Computed values

Mg2LuBiO6 (space group R3) / r2SCAN (remark: doubtful) / directionally averaged hole effective mass (harmonic mean): 3.120 mₑ
HfO2 (space group Pbcn, No. 60), uniaxial ε_[001] = +1.5%, ε⊥ = 0 / MS-PBEl / directionally averaged hole effective mass (harmonic mean): 2.712 mₑ / energy relative to the unstrained structure: 2.428 meV/atom / σ_uniaxial (tensile > 0): 4.683 GPa
Y4N2STe2 (space group C2/m, No. 12) / PBEsol / directionally averaged hole effective mass (harmonic mean): 0.318 mₑ
Ag2Mo2O7 (space group P-1), +2% biaxial strain in the (100) plane, other dimensions held / r2SCAN (remark: doubtful) / directionally averaged hole effective mass (harmonic mean): 2.216 mₑ
K2HgSnS4 (space group C2, No. 5) / TASK / directionally averaged hole effective mass (harmonic mean): 2.063 mₑ
C18H4F4N4O4 (space group P-1, No. 2) / rVV10 / directionally averaged hole effective mass (harmonic mean): 5.219 mₑ
ZrOs2Sn (space group Fm-3m, No. 225) / MS-B86bl / directionally averaged hole effective mass (harmonic mean): 0.143 mₑ
Cs2HfBr5I (space group I4mm), +1% biaxial strain in the (110) plane / HLE17 / directionally averaged hole effective mass (harmonic mean): 1.492 mₑ
scheelite ZrGeO4 / HSE06 (remark: doubtful) / directionally averaged hole effective mass (harmonic mean): 1.435 mₑ
CuS2O7 (space group P-1), at 3 GPa / r2SCAN (remark: doubtful) / directionally averaged hole effective mass (harmonic mean): 4.729 mₑ
TlSbF4 (space group C2) / PBEsol (remark: doubtful: two programs disagree under PBEsol) / directionally averaged hole effective mass (harmonic mean): 2.375 mₑ / Poisson's ratio (Voigt–Reuss–Hill average): 0.330 / aggregate shear-wave velocity VS: 0.979 km s⁻¹ / θD from elastic constants: 122.1 K
Be2Si2P3As (space group Pm, No. 6), P1 atomic arrangement with 50% mixed pairs / MGGAC / directionally averaged hole effective mass (harmonic mean): 0.363 mₑ
BeMg2SSe2 (space group Imm2, No. 44) / PBEsol (remark: doubtful) / directionally averaged hole effective mass (harmonic mean): 0.516 mₑ
C16H22O8 (space group P-1, No. 2), pressure: 1 GPa / r2SCAN+D3(BJ) (remark: doubtful: two programs disagree under rVV10) / directionally averaged hole effective mass (harmonic mean): 2.409 mₑ
Zn3SeTe2 (space group C222), -1.5% biaxial strain in the (001) plane / PBEsol / directionally averaged hole effective mass (harmonic mean): 0.298 mₑ / energy relative to the unstrained structure: 3.568 meV/atom / mean in-plane stress (negative in compression): -1.475 GPa
CaCu2Te2 (space group P-3m1, No. 164) / SCAN / directionally averaged hole effective mass (harmonic mean): 0.249 mₑ
C14H24Pb2 (space group C2/m, No. 12) / HISS (remark: doubtful) / directionally averaged hole effective mass (harmonic mean): 2.852 mₑ
NaClF (space group I4/mmm, No. 139) / LDA / directionally averaged hole effective mass (harmonic mean): 1.732 mₑ
InAl3P2SbAs (space group Cm) / r2SCAN / directionally averaged hole effective mass (harmonic mean): 0.256 mₑ
GeClBr (space group C2/m, No. 12), pressure: 6 GPa / LDA / directionally averaged hole effective mass (harmonic mean): 0.756 mₑ
MnTiF6 (space group Fm-3m, No. 225) / r2SCAN / directionally averaged hole effective mass (harmonic mean): 1.520 mₑ / largest single-site spin moment (m_max): 4.489 μ_B
Ba2TlPCl2 (space group P-6m2, No. 187), under biaxial strain of +4.5% in the (0001) plane / r2SCAN (remark: doubtful) / directionally averaged hole effective mass (harmonic mean): 2.848 mₑ
Sc3Ga2N5 (space group I-4m2), -3.6% biaxial strain in the (001) plane / r2SCAN / directionally averaged hole effective mass (harmonic mean): 0.898 mₑ / energy relative to the unstrained structure: 22.41 meV/atom / mean in-plane stress (negative in compression): -7.796 GPa
Ca2GeSe4 (space group P21/m, No. 11) / r2SCAN / directionally averaged hole effective mass (harmonic mean): 0.512 mₑ
Mg2Pb2Zn3S7 (space group Cm, No. 8) / r2SCAN / directionally averaged hole effective mass (harmonic mean): 1.464 mₑ
monoclinic benzene (C6H6) (space group P21/c), at 1 GPa / r2SCAN+rVV10 (remark: doubtful) / directionally averaged hole effective mass (harmonic mean): 2.307 mₑ
Ca2PbCl6 (space group P-31c, No. 163) / r2SCAN+D3(BJ) / directionally averaged hole effective mass (harmonic mean): 4.019 mₑ / total energy minus that of the P-31m configuration in which 67% of pairs are unlike: -0.899 meV/atom
C14N2H6TeSe (space group P1, No. 1) / r2SCAN+D3(BJ) (remark: doubtful) / directionally averaged hole effective mass (harmonic mean): 0.520 mₑ
CsCu2P (space group I41/amd), at 0.5 GPa / PBEsol (remark: doubtful) / directionally averaged hole effective mass (harmonic mean): 0.770 mₑ
CsK2InBr4 (space group I4/mmm, No. 139) / r2SCAN-L / directionally averaged hole effective mass (harmonic mean): 0.535 mₑ
B6NP5 (space group Pmm2), -3% biaxial strain in the (001) plane / TASK / directionally averaged hole effective mass (harmonic mean): 0.288 mₑ / median optical transition energy: 7.241 eV
CsRbWO4 (space group I-4, No. 82) / r2SCAN+rVV10 (remark: doubtful) / directionally averaged hole effective mass (harmonic mean): 7.714 mₑ